Simulation summary

CoCu (P-6m2) by SevenNet-l3i5 (machine-learned potential) → mean atomic volume 11.4 Å³ per atom
AgBaNaSe4Sn (C2), under an applied pressure of 2 GPa by PBE → mean atomic volume 28.2 Å³ per atom